Calculated properties

Q: What does r2SCAN+rVV10 give for monoclinic C15H11Br2N3Zn (C2/c)?
A: The electrons per atom (filled shells, Zn 3d) is 10, the band centre from the valence band top (filled shells, Zn 3d) is -4.60 eV, the electrons per atom (filled shells, C 2p) is 2.8, the band centre from the valence band top (filled shells, C 2p) is -5.06 eV, the electrons per atom (filled shells, N 2p) is 3.6 and the band centre from the valence band top (filled shells, N 2p) is -4.41 eV.

Task: estimate the r²SCAN result for tetragonal ordered Mg2In0.5Ga0.5 (P4/mmm).
Answer: electrons per atom (filled shells, In 5s) 1.7, band centre from the Fermi level (filled shells, In 5s) -5.68 eV, electrons per atom (filled shells, In 5p) 3.6, band centre from the Fermi level (filled shells, In 5p) -1.78 eV, electrons per atom (filled shells, Ga 4s) 1.6 and band centre from the Fermi level (filled shells, Ga 4s) -6.30 eV

Task: estimate the r²SCAN result for monoclinic Ca-Au-Zn compound CaAu2Zn3 (C2/m).
Answer: electrons per atom (filled shells, Au 5d) 9.8, band centre from the Fermi level (filled shells, Au 5d) -5.04 eV, electrons per atom (filled shells, Zn 3d) 10 and band centre from the Fermi level (filled shells, Zn 3d) -7.66 eV

Task: estimate the r²SCAN result for Bi3O3(PO4) (C2/m).
Answer: electrons per atom (filled shells, Bi 6s) 1.8, band centre from the valence band top (filled shells, Bi 6s) -8.27 eV, electrons per atom (filled shells, Bi 6p) 1.3, band centre from the valence band top (filled shells, Bi 6p) -3.76 eV, electrons per atom (filled shells, P 3p) 1.0 and band centre from the valence band top (filled shells, P 3p) -5.32 eV

Task: estimate the r²SCAN result for monoclinic Y3NiSi3 (yttrium nickel silicide) (C2/m).
Answer: electrons per atom (filled shells, Y 4d) 2.2, band centre from the Fermi level (filled shells, Y 4d) -2.21 eV, electrons per atom (filled shells, Ni 3d) 8.9, band centre from the Fermi level (filled shells, Ni 3d) -2.01 eV, electrons per atom (filled shells, Si 3p) 3.0 and band centre from the Fermi level (filled shells, Si 3p) -2.81 eV

Task: estimate the r²SCAN result for orthorhombic Y3GaSi3 (yttrium gallium silicide) (Imm2).
Answer: electrons per atom (filled shells, Y 4d) 2.2, band centre from the Fermi level (filled shells, Y 4d) -2.14 eV, electrons per atom (filled shells, Ga 4s) 1.0, band centre from the Fermi level (filled shells, Ga 4s) -7.72 eV, electrons per atom (filled shells, Ga 4p) 2.3 and band centre from the Fermi level (filled shells, Ga 4p) -3.64 eV

Q: What does r2SCAN+rVV10 give for trigonal Mn3LiS4F2 (P-3m1)?
A: The electrons per atom (filled shells, Mn 3d) is 5.2, the band centre from the Fermi level (filled shells, Mn 3d) is -3.42 eV, the electrons per atom (filled shells, S 3p) is 4.7, the band centre from the Fermi level (filled shells, S 3p) is -3.38 eV, the electrons per atom (filled shells, F 2p) is 5.7 and the band centre from the Fermi level (filled shells, F 2p) is -5.91 eV.

Task: estimate the r2SCAN+rVV10 result for rhombohedral trichlorosulfonium hexachloroantimonate (R-3m).
Answer: electrons per atom (filled shells, Sb 5s) 1.3, band centre from the valence band top (filled shells, Sb 5s) -10.30 eV, electrons per atom (filled shells, Sb 5p) 2.2, electrons per atom (filled shells, S 3p) 3.2, electrons per atom (filled shells, Cl 3p) 5.3 and band centre from the valence band top (filled shells, Cl 3p) -2.09 eV

Q: What does r2SCAN+rVV10 give for monoclinic CrFrP2S7 (C2)?
A: The electrons per atom (filled shells, Cr 3d) is 4.7, the band centre from the valence band top (filled shells, Cr 3d) is -1.80 eV, the electrons per atom (filled shells, P 3p) is 2.8, the electrons per atom (filled shells, S 3p) is 4.6 and the band centre from the valence band top (filled shells, S 3p) is -2.54 eV.

Q: What does r²SCAN give for orthorhombic CsAgF2 (cesium silver fluoride) (Cmcm)?
A: The electrons per atom (filled shells, Cs 5p) is 5.9, the band centre from the valence band top (filled shells, Cs 5p) is -7.21 eV, the electrons per atom (filled shells, Ag 4d) is 9.9, the band centre from the valence band top (filled shells, Ag 4d) is -1.41 eV, the electrons per atom (filled shells, F 2p) is 5.8 and the band centre from the valence band top (filled shells, F 2p) is -3.17 eV.

Task: estimate the r2SCAN+rVV10 result for Na2TlAsBr6 (R3).
Answer: electrons per atom (filled shells, Tl 6s) 1.9, band centre from the valence band top (filled shells, Tl 6s) -3.84 eV, electrons per atom (filled shells, Tl 6p) 0.8, electrons per atom (filled shells, As 4s) 2.0, band centre from the valence band top (filled shells, As 4s) -9.91 eV and electrons per atom (filled shells, As 4p) 2.4

Task: estimate the r2SCAN+rVV10 result for Hg2ZnSe3 (Cc).
Answer: electrons per atom (filled shells, Hg 5d) 10, band centre from the Fermi level (filled shells, Hg 5d) -6.63 eV, electrons per atom (filled shells, Zn 3d) 10, band centre from the Fermi level (filled shells, Zn 3d) -6.71 eV, electrons per atom (filled shells, Se 4p) 5.0 and band centre from the Fermi level (filled shells, Se 4p) -2.64 eV

Task: estimate the r²SCAN result for BaRuZn2Ge (P4/mmm).
Answer: electrons per atom (filled shells, Ge 4s) 1.6, band centre from the Fermi level (filled shells, Ge 4s) -8.77 eV, electrons per atom (filled shells, Ge 4p) 3.3 and band centre from the Fermi level (filled shells, Ge 4p) -2.84 eV

Q: What does r2SCAN+U give for LaCuFeO4(O2) (P1)?
A: The electrons per atom (filled shells, Fe 3d) is 5.7, the band centre from the valence band top (filled shells, Fe 3d) is -4.98 eV, the electrons per atom (filled shells, O 2p) is 4.6 and the band centre from the valence band top (filled shells, O 2p) is -2.81 eV.

Task: estimate the r²SCAN result for cubic RhIrCuSi (rhodium iridium copper silicide) (F-43m).
Answer: electrons per atom (filled shells, Rh 4d) 8.5, band centre from the Fermi level (filled shells, Rh 4d) -3.11 eV, electrons per atom (filled shells, Ir 5d) 8.2, band centre from the Fermi level (filled shells, Ir 5d) -3.43 eV, electrons per atom (filled shells, Cu 3d) 9.7 and band centre from the Fermi level (filled shells, Cu 3d) -2.74 eV

Q: What does r²SCAN give for Y2MgRu2 (C2/c)?
A: The electrons per atom (filled shells, Y 4d) is 2.0, the band centre from the Fermi level (filled shells, Y 4d) is -1.89 eV, the electrons per atom (filled shells, Ru 4d) is 7.6 and the band centre from the Fermi level (filled shells, Ru 4d) is -1.92 eV.

Q: What does r²SCAN give for trigonal NaTlCeF6 (sodium thallium cerium fluoride) (P-31c)?
A: The electrons per atom (filled shells, Tl 6s) is 1.9, the band centre from the valence band top (filled shells, Tl 6s) is -1.28 eV, the electrons per atom (filled shells, Tl 6p) is 0.3, the band centre from the valence band top (filled shells, Tl 6p) is -2.72 eV, the electrons per atom (filled shells, Ce 5d) is 1.2 and the band centre from the valence band top (filled shells, Ce 5d) is -3.16 eV.

Q: What does r²SCAN give for cubic Nb-Co-Cu-Ga compound NbCoCuGa (F-43m)?
A: The electrons per atom (filled shells, Nb 4d) is 4.5, the band centre from the valence band top (filled shells, Nb 4d) is -2.91 eV, the electrons per atom (filled shells, Co 3d) is 7.9, the band centre from the valence band top (filled shells, Co 3d) is -2.03 eV, the electrons per atom (filled shells, Cu 3d) is 9.7 and the band centre from the valence band top (filled shells, Cu 3d) is -3.72 eV.

Task: estimate the r²SCAN result for La4Hf3O12 (P-1).
Answer: electrons per atom (filled shells, La 5d) 1.1, band centre from the valence band top (filled shells, La 5d) -2.32 eV, electrons per atom (filled shells, La 4f) 0.2, band centre from the valence band top (filled shells, La 4f) -1.27 eV, electrons per atom (filled shells, Hf 5d) 1.7 and band centre from the valence band top (filled shells, Hf 5d) -2.73 eV

Q: What does r2SCAN+rVV10 give for monoclinic C10H6Br2O2 (P21/c)?
A: The electrons per atom (filled shells, C 2p) is 2.6, the band centre from the valence band top (filled shells, C 2p) is -4.76 eV, the electrons per atom (filled shells, H 1s) is 0.7, the band centre from the valence band top (filled shells, H 1s) is -5.59 eV, the electrons per atom (filled shells, O 2p) is 4.4 and the band centre from the valence band top (filled shells, O 2p) is -3.96 eV.

Task: estimate the r²SCAN result for rhombohedral In2SrAs2O7 (R32).
Answer: electrons per atom (filled shells, As 4p) 1.7, band centre from the valence band top (filled shells, As 4p) -3.62 eV, electrons per atom (filled shells, O 2p) 5.0 and band centre from the valence band top (filled shells, O 2p) -2.67 eV

Task: estimate the r2SCAN+rVV10 result for monoclinic C8H7BrO3 (C2/c).
Answer: electrons per atom (filled shells, C 2p) 2.6, band centre from the valence band top (filled shells, C 2p) -5.35 eV, electrons per atom (filled shells, H 1s) 0.6, band centre from the valence band top (filled shells, H 1s) -6.06 eV, electrons per atom (filled shells, O 2p) 4.5 and band centre from the valence band top (filled shells, O 2p) -4.70 eV

Q: What does r2SCAN+rVV10 give for CdAsCl (P21/m)?
A: The electrons per atom (filled shells, Cd 4d) is 10, the band centre from the valence band top (filled shells, Cd 4d) is -8.96 eV, the electrons per atom (filled shells, As 4s) is 1.8, the band centre from the valence band top (filled shells, As 4s) is -11.06 eV, the electrons per atom (filled shells, As 4p) is 3.6 and the band centre from the valence band top (filled shells, As 4p) is -3.24 eV.

Q: What does r²SCAN give for monoclinic Sc2Ba3Ge4O14 (C2)?
A: The electrons per atom (filled shells, Ge 4p) is 1.0, the band centre from the valence band top (filled shells, Ge 4p) is -4.37 eV, the electrons per atom (filled shells, O 2p) is 5.1 and the band centre from the valence band top (filled shells, O 2p) is -2.43 eV.